Calculated properties

gaseous Mo(iPrCp)2H, name: hydridobis(isopropylcyclopentadienyl)molybdenum by ωB97M-V//ωB97X-D3(BJ) → Mo 4d character of the added electron's orbital in the geometry-optimised anion 76 %, C 2p character of the added electron's orbital in the geometry-optimised anion 15 %, Mo 5s character of the added electron's orbital in the geometry-optimised anion 5 %, excess-electron orbital RMS radius (optimised anion) 1.7 Å
Si [Fd-3m, cubic], Ti interstitial at the Lomer dislocation, Burgers vector 1/2⟨110⟩, line along ⟨110⟩, glide plane (001), core structure: 5/7 ring, one defect per 15.4 Å of line by dielectric-dependent r²SCAN hybrid on r²SCAN geometries (remark: the same calculation in r2SCAN missed its lab check; the clean core has a lower form, which was corrected for; the crystal between the cell's cores is strongly sheared) → E_b to the dislocation (q = +1, E_b > 0 attractive) 0.25 eV
initially clean Al(111) after adsorption of 1.2 F atoms per nm², reaction HF(g) → F(surface) + 1/2 H2(g), 0.83 nm² surface cell by r²SCAN+rVV10 (remark: this method missed its lab check) → mean reaction energy between zero coverage and this coverage -1.39 eV
the gas-phase dissociation CHF3 → CHF2 + F by B2GP-PLYP-D3(BJ)//ωB97X-D3(BJ) (remark: not checked against measurements) → BDE(0 K) 5.31 eV
polar orthorhombic (Pca2_1) HfO2, Zr on 75% of cation sites, dopants filling adjacent cation planes in turn, planes normal to the polar phase's c axis, polarization flipped uniformly in a stress-free Zr24Hf8O64 cell, Pbcm route with oxygen moving to the other side of the cation planes by r²SCAN+rVV10 → average anion displacement relative to the cations 0.693 Å, path-averaged Z* per anion -2.03 e
amorphous multicomponent oxide with In, Ga and Zn cations in a mole ratio of 1:1:2, O atom (bonded to 2 Ga and 1 Zn; 2.83 Å from the defect) at an O vacancy holding one H (charge +1; as H on metal; the missing O was bonded to 1 Ga and 2 Zn; nearest metals Ga at 1.8 Å, Zn at 2.0 Å, Zn at 2.5 Å, Zn at 3.5 Å and Zn at 3.7 Å) by DFT (r2SCAN) (remark: such values missed their lab check; a learned potential made the glass) → ¹⁷O NMR quadrupolar coupling parameter C_Q 5.68 MHz, EFG tensor asymmetry 0.17
the gas-phase reaction SiH2Br2 → SiHBr + HBr by r²SCAN+rVV10//ωB97M-V (remark: the same calculation in ωB97M-V missed its lab check on main-group barriers; the saddle lies below the separated products) → transition-state enthalpy relative to reactants at 298 K, one step 250.4 kJ mol⁻¹
NH2/NH-terminated amorphous Si3N4 (4.3 NH2/nm², 4.3 NH/nm²), reaction N-H* + HfCp(NMe2)3 → N-Hf(C5H5)(NMe2)2* + HNMe2 (HfCp(NMe2)3 = (cyclopentadienyl)tris(dimethylamido)hafnium) at a full inhibitor layer of acetic acid (bound by AcOH + NH2* → C2H3O2* + NH3; 4.3 per nm²), A = 1.16 nm², P = 10 Pa by transition-state theory on ωB97M-V//r²SCAN+rVV10 (remark: not checked against measurements; a spectator ligand has slipped on or left its metal; from a constrained structure, not a true saddle; its edge-sharing tetrahedra may be unusually reactive; one patch of a glass that a learned potential made; the slab has a lower form; with estimated vibrations) → log10 of the net rate per site in s⁻¹ at 150 °C, for this reaction in the absence of competing ones -17.5, log10 of the net rate per site in s⁻¹ at 250 °C, for this reaction in the absence of competing ones -15.0, log10 of the net rate per site in s⁻¹ at 350 °C, for this reaction in the absence of competing ones -13.2
amorphous ternary oxide containing gallium and zinc in a mole ratio of 1 to 2, O atom (bonded to 1 Ga and 3 Zn; 3.25 Å from the defect) at an O vacancy (charge +2; the missing O was bonded to 4 Zn; nearest metals Zn at 2.1 Å, Zn at 2.4 Å, Zn at 2.5 Å, Zn at 2.9 Å and Ga at 3.0 Å) by DFT (r2SCAN) (remark: such values missed their lab check; a learned potential made the glass; includes a lasting rearrangement of the glass) → ¹⁷O NMR quadrupolar coupling parameter C_Q 3.05 MHz, EFG tensor asymmetry 0.70
La-doped HfO2/SiO2 gate stack on Si(001), O atom (bonded to 2 Si at 1.65 to 1.66 Å with an angle of 140°; 1.7 Å from the defect's centre; at the Si/SiO2 interface at the channel's lower face) at a Si dangling bond (backed by two Si and one O) (charge 0; spin moment 1 μB; 0.4 Å into the Si from the Si/SiO2 interface at the channel's lower face) in a stack by hybrid DFT (HSE06) (remark: one small model of the interface) → IAO atomic charge of oxygen in the electronic ground state -0.88 e
alpha-Al2O3 [R-3c, rhombohedral], complex of an yttrium atom occupying an aluminum lattice site and hydrogen in an interstitial position, charge +1, C1 symmetry, local vibrational mode: the 3rd highest of 3, a bend or wag of H across its bond to O by RPBE at r²SCAN's lattice (remark: its lab check passed, but had no case like this; may lie within the host's longitudinal optical band) → harmonic wavenumber 908 cm-1
SiO2 on (001)-oriented Si, O atom (bonded to 2 Si at 1.62 to 1.64 Å with an angle of 118°; 2.7 Å from the defect's centre; 4.8 Å into the amorphous SiO2 from the interface) at an O vacancy (charge 0; 3.1 Å into the amorphous SiO2 from the interface) in a stack by HSE06 ΔSCF (remark: atoms' shifts narrowly missed their lab check; one small model of the interface) → E_B(O 1s, with defect) − E_B(O 1s, same atom without defect) -0.37 eV
a-HfO2 with a surface OH coverage of 6.7 per nm², reaction O-H* + HfCp2Cl2 → O-Hf(C5H5)2Cl* + HCl (HfCp2Cl2 = dichlorobis(cyclopentadienyl)hafnium) at a full inhibitor layer of bis(dimethylamino)dimethylsilane (bound by SiMe2(NMe2)2 + H* → SiC4H12N* + C2H7N; 1.7 per nm²), less one molecule per cell,, A = 1.19 nm², P = 10 Pa by transition-state theory on rev-vdW-DF2//r²SCAN+rVV10 (remark: not checked against measurements; from a constrained structure, not a true saddle; one patch of a glass that a learned potential made; with estimated vibrations) → log10 of the net rate per site in s⁻¹ at 150 °C, for this reaction in the absence of competing ones -4.5, log10 of the net rate per site in s⁻¹ at 250 °C, for this reaction in the absence of competing ones -3.7, log10 of the net rate per site in s⁻¹ at 350 °C, for this reaction in the absence of competing ones -3.1
aqueous conversion of [Zn(C3H5O3)(H2O)5]⁺ (octahedral, singlet, ligand bound by 1 carboxyl O, protonated at alcohol O) to [Zn(C3H5O3)(H2O)4]⁺ (octahedral, singlet, ligand bound by 1 alcohol OH and 1 carboxyl O, protonated at coordinated alcohol O), balanced by liquid water; ligand, in any protonation state: L-lactate by PBE0-D3(BJ)/SMD//B3LYP-D4 with no outer waters (remark: not checked against measurements) → ΔG⦵ at 25 °C -6.4 kJ mol⁻¹
N_O defect in a-In-Ga-Zn-O with a cation ratio of In:Ga:Zn = 1:4:1, O site originally coordinated by three Ga at 1.85, 1.90 and 2.13 Å and one Zn at 2.20 Å by DFT (r2SCAN) (remark: a learned potential made the glass; not checked against measurements, and a related check on crystals missed; one site in one model; includes a lasting rearrangement of the glass) → (+/−) defect level above the top of the valence band 1.01 eV
amorphous InGaZnO4, Zn atom (bonded to 5 O; to 4 O without the defect; 3.76 Å from the defect) at an O vacancy holding one H (charge +1; as H on metal; the missing O was bonded to 1 In, 1 Ga and 1 Zn; nearest metals In at 1.9 Å, Ga at 2.3 Å, Zn at 2.4 Å, In at 2.8 Å and In at 3.4 Å) by HSE06 on r²SCAN geometries (remark: such values missed their lab check; a learned potential made the glass) → C_Q(⁶⁷Zn) 36.9 MHz